With HSE06, we obtain for FeIr7 in Fm-3m, no. 225 (at 10 GPa) (remark: not the ground state) a spin polarisation in the vicinity of the Fermi level of -5.61 % and a highest spin moment of any atom of 3.708 Bohr magnetons.